Simulation summary

RbNaCdO2 (space group C2/c) / DFT (PBEsol) / mean electron effective mass 0.30 electron masses
Mg4PtCu (space group #97) / DFT (PBEsol) / lowest optical phonon at the zone centre (negative if imaginary) 125.9 cm⁻¹
Cu2GeS3 (space group #44), (010) surface, 22.1 Å slab / DFT (PBEsol) / density of states within about 0.2 eV of the Fermi level 0.083 states/eV per atom
HfZr2NbTe8 (space group #2), neutral Te vacancy (site 2 of 4), supercell of 24 atoms / r²SCAN+D3(BJ) / density of states within about 0.4 eV of the Fermi level 0.392 states/eV per atom
wolframite-type GaTaO4, Ta-site Al, 1-in-4 replacement / r2SCAN meta-GGA / lattice constant a 4.513 Å / lattice constant b 5.568 Å / lattice constant c 4.975 Å / mean distance from the doped site to its 6 nearest neighbours 1.913 Å / change in volume per atom -1.721 %
ordered Ta0.5Nb0.5W (space group #123), Ta-site Ti, 1-in-8 replacement / HSE06 hybrid DFT / density of states within about 0.4 eV of the Fermi level 0.709 states/eV per atom
RuIrO4 (space group #109) / MACE-MPA-0 (machine-learned potential) / elastic constant C44 96.98 GPa / Poisson's ratio (Hill average) 0.351 / longitudinal speed of sound in a polycrystal 6.314 km/s / transverse speed of sound in a polycrystal 3.025 km/s / elastic Debye temperature 455.0 K
ordered ZrBr0.5Cl2.5 (space group #38), Br-site Te, 1-in-4 replacement / r²SCAN+D3(BJ) (remark: doubtful: a missing or small moment may come from starting with too little spin, or none) / calculated gap between filled and empty levels 0.000 eV